First-principles data

crystal & space group & method & V/N [Å^3/atom] \\
\hline
GeC₇ & No. 215 & PET-OMAD-S+D3(BJ) (machine-learned potential) & 7.0 \\